DFT results

## Si–Si scission by NH3(aq) in SiH3-SiH3 (Si cluster model), 3 further explicit waters, etchant at 1 mol/L, direct path with no adduct
PBE0-D3(BJ)/SMD//B3LYP-D4 results
remark: this method missed its lab check
Gibbs free energy barrier at 25 °C (largest rise from the reactants or any preceding minimum): 144.9 kJ mol⁻¹
per-bond log10 TST rate (rate in s⁻¹) for 1 M etchant at T = 25 °C: -12.6

## gas-phase dissociation SnMe(SiH3) → SnMe + SiH3
r2SCAN-D4//ωB97X-D3(BJ) results
remark: not checked against measurements
0 K bond dissociation energy: 2.05 eV

## 3C polytype of SiC (F-43m) in which arsenic substitutes for 1.56% of the carbon atoms (7.6×10²⁰ dopants per cm³), periodic array of neutral dopants, at the undoped r2SCAN lattice, no spin-orbit coupling
r2SCAN results
remark: not checked against measurements
εF − εc for rigid undoped-host bands at matched electron concentration: 0.421 eV
rigid-band density of states at the Fermi level of the undoped host at the same electron concentration: 2.9e+21 per eV per cm³

## gas-phase protolysis Pt(MeCp)(CH3)3 + HI → Pt(MeCp)(CH3)2I + CH4
PBE0-D3(BJ)//ωB97X-D3(BJ) results
remark: the same calculation in ωB97M-V missed its lab check on transition metals' reaction enthalpies
heat of reaction ΔH at 298 K: -122.0 kJ mol⁻¹

## Si2=N• dangling bond near the Si3N4/Si(001) interface, 4.2 Å into the amorphous Si3N4 from interface 2
HSE06 results
remark: one site in one model; shallow levels aren't counted
stable charge q for EV ≤ EF ≤ EC of Si: -1 e

## amorphous In-Zn mixed oxide with a molar In-to-Zn ratio of 1:5, O atom (bonded to 3 Zn; 3.88 Å from the defect) at an O vacancy (charge +2; the missing O was bonded to 4 Zn; nearest metals Zn at 1.9 Å, Zn at 2.3 Å, Zn at 2.3 Å, Zn at 2.6 Å and Zn at 3.1 Å)
HSE06 on r2SCAN geometries results
remark: such values missed their lab check; a learned potential made the glass
NQCC C_Q for ¹⁷O: 3.99 MHz

## amorphous Ga2O3 (a-Ga2O3), O atom (bonded to 3 Ga; 2.77 Å from the defect) at an O vacancy (charge 0; the missing O was bonded to 3 Ga; nearest metals Ga at 1.4 Å, Ga at 1.6 Å, Ga at 2.1 Å, Ga at 3.0 Å and Ga at 3.4 Å)
r2SCAN results
remark: such values missed their lab check; a learned potential made the glass
NQCC C_Q for ¹⁷O: 6.63 MHz
quadrupolar asymmetry: 0.48

## amorphous In-Ga-Zn oxide (In:Ga:Zn = 2:1:3), O atom (bonded to 1 In, 1 Ga and 1 Zn at 1.82 to 2.05 Å), defect-free, quenched sample 1
HSE06 on r2SCAN geometries results
remark: such values missed their lab check; a learned potential made the glass
NQCC C_Q for ¹⁷O: 4.80 MHz